amorphous ZrO2 on amorphous Al2O3, Zr atom (bonded to 5 O at 2.05 to 2.14 Å; 2.5 Å from the defect's centre; 0.9 Å into the amorphous ZrO2 from the interface) at an O vacancy (charge -1; spin moment 1 μB; 1.9 Å into the amorphous ZrO2 from the interface) in a stack by PBEsol ΔSCF on HSE06 geometries (remark: atoms' shifts narrowly missed their lab check; one small model of the interface; the mean of any spin-split line; includes a move of the unpaired electrons, which photoemission may not show) => Zr 3d XPS peak shift toward higher binding energy from the average position inside the amorphous ZrO2 before the defect is introduced -1.66 eV
a-Hf0.5Zr0.5O2 on a-SiO2, Zr atom (bonded to 6 O at 2.03 to 2.63 Å; 4.4 Å from the defect's centre; 6.0 Å into the amorphous Hf0.5Zr0.5O2 from the interface) at interstitial H (charge +1; 4.6 Å into the amorphous Hf0.5Zr0.5O2 from the interface) in a stack by PBEsol ΔSCF on HSE06 geometries (remark: atoms' shifts narrowly missed their lab check; one small model of the interface) => Zr 3d CLS vs. the same atom with the defect absent 0.17 eV, Zr 3d initial-state shift referenced to the same atom without the defect 0.20 eV, ΔEB^final(Zr 3d), screening term only, vs. the same atom without the defect -0.03 eV
cubic yttrium(III) oxide (Ia-3, cubic), substitutional Zr impurity at the Y site neighboring interstitial O, charge -1, on the Y site with 6 O at 2.25 to 2.33 Å, atom: Zr with 7 O at 2.06 to 2.48 Å, part of the defect by PBEsol ΔSCF on r2SCAN geometries (remark: such values missed their lab check, which had only other elements) => Zr 3d core-level binding energy shift relative to substitutional Zr on the Y site in charge state +1 -0.58 eV
orthorhombic Hf0.5Zr0.5O2(100) on amorphous Al2O3, Zr atom (bonded to 6 O at 2.01 to 2.24 Å; 2.4 Å from the defect's centre; 1.5 Å into the orthorhombic Hf0.5Zr0.5O2 from the interface) at an O vacancy (charge +2; at the interface) in a stack by HSE06 ΔSCF (remark: atoms' shifts narrowly missed their lab check; one small model of the interface; the alloy is an ordered stand-in) => Zr 3d binding-energy shift relative to the defect-free orthorhombic Hf0.5Zr0.5O2 mean line 0.26 eV